First-principles data

| Formula | Space group | Theory | Result |
|---|---|---|---|
| Sn2VZr8 | Immm, No. 71 | r2SCAN meta-GGA | formation enthalpy -0.22 eV per atom |
| AuNiSn2Sr | P4/nmm, No. 129 | r2SCAN meta-GGA | distance between the nearest nickel and tin atoms 2.51 Å; distance between the nearest gold and tin atoms 2.80 Å; distance between the nearest strontium and tin atoms 3.43 Å |
| In4PtSr | Pmma, No. 51 | r2SCAN meta-GGA | DOS(EF) (with SOC) 0.35 per eV per atom |
| Br12CdMn5 | C2/m, No. 12 | r2SCAN+U+rVV10 | electron effective mass 1.70 m0 |
| BCr12P3 | P1, No. 1 | r2SCAN meta-GGA | volume 12.3 Å³/atom |
| F12H3O2Pd2 | P-1, No. 2 | r2SCAN+rVV10 | convex hull distance ΔE_hull 0.0 meV/atom; atomization energy per atom 3.00 eV per atom; ρ_calc 3.64 g/cm³ |
| Ce(SO4)(OH) | P21/c | r2SCAN+U | convex hull distance ΔE_hull 0.0 meV/atom; ρ_calc 4.44 g/cm³ |
| BRe4Zr9 | P63/mmc, No. 194 | r2SCAN meta-GGA | electric field gradient (EFG) Vzz at boron nuclei -0.74 ×10²¹ V/m²; electric field gradient asymmetry η at the boron nucleus 0.00; magnitude of the B quadrupole coupling constant 0.723 MHz; highest ν_NQR(B) 0.361 MHz |
| CmSb3O9 | Cmcm | r2SCAN meta-GGA | convex hull distance ΔE_hull 0.0 meV/atom; atomization energy per atom 4.78 eV per atom; ρ_calc 7.43 g/cm³; M_tot 0.00 μB per formula unit; SOC-corrected formation energy -1.917 eV per atom |
| BiCuTi | Pmma, No. 51 | r2SCAN+rVV10 | ρ × λ (worst axis) 143 ×10⁻¹⁶ Ω m²; transport spin polarisation -46 % |
| NOPa | F-43m, No. 216 | HSE06 hybrid DFT | calculated bandgap energy 3.45 eV |
| GaK4O8Sc3 | R-3m, No. 166 | r2SCAN with spin–orbit coupling | SOC-induced valence-band spin splitting 0.00 meV; VB spin-splitting coefficient α 0.00 eV Å; conduction-electron spin splitting 0.00 meV; coefficient α of the linear-in-k spin splitting in the conduction band 0.00 eV Å |
| MgNb5O8 | P4/m, No. 83 | r2SCAN meta-GGA | average partial charge on magnesium by Bader partitioning 1.83 e; average partial charge on niobium by Bader partitioning 1.74 e; average partial charge on oxygen by Bader partitioning -1.31 e |
| AsCrO6Rh | P-31c, No. 163 | r2SCAN+U | bulk modulus B0 234 GPa |
| BiLaO2S | P21/m, No. 11 | r2SCAN meta-GGA | elastic constant C44 40.4 GPa; elastic constant C55 26.4 GPa; elastic constant C66 16.6 GPa; elastic constant C15 -1.5 GPa; elastic constant C25 2.5 GPa; elastic constant C35 -10.9 GPa |
| BrI2In | P1, No. 1 | r2SCAN+rVV10 shifted to the HSE06 gap | refractive index (589 nm, 54° from c) 2.31; refractive index at 589 nm in a direction 25° from the a axis 2.37; refractive index for 589 nm light polarised at an angle of 34° to the b-axis 2.39 |
| Nb2O12SSi2 | Cc, No. 9 | r2SCAN meta-GGA | shear modulus μ 38.0 GPa; modulus of elasticity 97.5 GPa; Poisson ratio (ν) 0.28; ρ_calc 3.09 g/cm³; bulk modulus (K) 55.6 GPa; elastic anisotropy index Aᵁ 2.3 |
| OsReTi2 | Fm-3m, No. 225 | r2SCAN meta-GGA | ε″ (interband, 3 eV) 25; ε″ (interband, 5 eV) 15 |
| CrLaN2 | Cmce, No. 64 | r2SCAN meta-GGA | average QTAIM atomic volume of La 19.3 Å^3; average QTAIM atomic volume of Cr 10.2 Å^3; average QTAIM atomic volume of N 13.3 Å^3 |
| Cl5HNa6 | C2/m, No. 12 | r2SCAN meta-GGA | average QTAIM atomic volume of Na 9.4 Å^3; average QTAIM atomic volume of H 23.2 Å^3; average QTAIM atomic volume of Cl 34.6 Å^3 |
| PPdY | P63/mmc, No. 194 | r2SCAN meta-GGA | absorption cross section per unit volume of a small sphere in water from 400 to 700 nm 15 μm²/μm³; absorption cross section per unit volume of a small sphere in water from 700 to 1350 nm 3.4 μm²/μm³ |
| La2PdPt | R-3m, No. 166 | r2SCAN meta-GGA | Drude plasma frequency 4.61 eV; Fermi velocity vF (rms) 6.32 ×10⁵ m/s; electrical resistivity times electron MFP 15.5 ×10⁻¹⁶ Ω m²; minimum plasma frequency 4.59 eV; ωp,max 4.62 eV; product of resistivity and electron mean free path along the most favourable axis 15.3 ×10⁻¹⁶ Ω m² |
| Au5Ge2Sr | Immm, No. 71 | r2SCAN meta-GGA | formation enthalpy -0.32 eV per atom |
| HfPd2Zn | Fm-3m, No. 225 | r2SCAN meta-GGA | real part of the relative permittivity at 633 nm -2.8; Im(ε) at 633 nm 4.5 |